DFT results

Within WC, NaMgLaAg (space group F-43m) (remark: doubtful: it includes the strain energy of another functional's geometry) is found to have a formation energy per atom of 0.03 eV/atom.

Al3InS4Se2 (space group Cm) was studied in DFT (PBEsol), where its formation energy per atom equals -0.87 eV/atom.

NaLaSn2O6 (space group R3) was studied in HSE06 hybrid DFT, where its formation energy per atom equals -2.16 eV/atom.

Within MACE-MPA-0 (machine-learned potential), VNbC2 (space group Pmm2) is found to have a formation energy per atom of -0.19 eV/atom.

CaWF6 (space group Fm-3m) was studied in rSCAN, where its formation energy per atom equals -3.08 eV/atom.

Within WC, AuGaSe2 (space group P42/m) is found to have a formation energy per atom of -0.29 eV/atom.

Within HSE06 hybrid DFT, Pt3Cu (space group P63/mmc) is found to have a formation energy per atom of -0.10 eV/atom.

BeAu2I3Br (space group Cm) was studied in r2SCAN meta-GGA, where its formation energy per atom equals -0.44 eV/atom.

BaSrPdMg (space group R3m) was studied in r2SCAN meta-GGA, where its formation energy per atom equals -0.35 eV/atom.

ZrPtGe (space group P-62m) was studied in r2SCAN meta-GGA, where its formation energy per atom equals -1.02 eV/atom.

Ba2Al3InSe4Te4 (space group Pm) was studied in r²SCAN+D3(BJ)-ATM, where its formation energy per atom equals -1.22 eV/atom.

Mg4SnS5 (space group Immm) was studied in MS1, where its formation energy per atom equals -1.24 eV/atom.

W5VN6 (space group P-6m2) was studied in MACE-MPA-0 (machine-learned potential), where its formation energy per atom equals -0.39 eV/atom.

Within PET-OMAD-S (machine-learned potential), α-TiAu is found to have a formation energy per atom of -0.48 eV/atom.

Within r2SCAN meta-GGA, Lu3AlN (space group Pm-3m) is found to have a formation energy per atom of -1.07 eV/atom.

Within DFT-LDA, In3Ga3NAs5 (space group Pmm2) (remark: doubtful: it includes the strain energy of another functional's geometry) is found to have a formation energy per atom of -0.16 eV/atom.

Cd3Zn4Se7 (space group R3m) was studied in DFT-LDA, where its formation energy per atom equals -0.59 eV/atom.

Cu2ZnSnSe2S2 (space group Cmm2) was studied in rev-vdW-DF2, where its formation energy per atom equals -0.46 eV/atom.

Within DFT (PBEsol), CdZn4STe4 (space group Imm2) is found to have a formation energy per atom of -0.46 eV/atom.

Within r²SCAN-L, Mg2Y3Sn (space group P-3m1) is found to have a formation energy per atom of -0.37 eV/atom.

SrAg2Al3 (space group P6/mmm) was studied in r2SCAN meta-GGA, where its formation energy per atom equals -0.30 eV/atom.

Within PET-MAD-S 1.6 (machine-learned potential), V6PtAl (space group Pm-3) is found to have a formation energy per atom of -0.36 eV/atom.

Within vdW-DF3-opt1, La2GaTe (space group R-3m) is found to have a formation energy per atom of -1.02 eV/atom.

AgHg2BSe2S2 (space group Pmn21) was studied in DFT-LDA (remark: doubtful: it includes the strain energy of another functional's geometry), where its formation energy per atom equals -0.21 eV/atom.

Within HSE06 hybrid DFT, Ca6Pd2SbAu3 (space group Immm) is found to have a formation energy per atom of -0.79 eV/atom.

Within optB86b-vdW, Pt3S2Se2Te2 (space group Cm) (remark: doubtful: it includes the strain energy of another functional's geometry) is found to have a formation energy per atom of -0.38 eV/atom.

SrRh2B2 (space group Fddd) was studied in r2SCAN meta-GGA, where its formation energy per atom equals -0.65 eV/atom.

Ag2CdSiSSe3 (space group Cm) was studied in r²SCAN+rVV10 (remark: doubtful: it includes the strain energy of another functional's geometry), where its formation energy per atom equals -0.45 eV/atom.

HfTeH2 (space group R3m) was studied in DFT (PBEsol), where its formation energy per atom equals -0.61 eV/atom.

Within DFT-LDA, SrCaAuSb (space group F-43m) is found to have a formation energy per atom of -0.94 eV/atom.

Within DFT (PBEsol), Ba3CaFe2O9 (space group P-3m1) (remark: not the ground state) is found to have a formation energy per atom of -2.22 eV/atom.

BaO4IBr (space group Aea2) was studied in r2SCAN meta-GGA, where its formation energy per atom equals -1.00 eV/atom.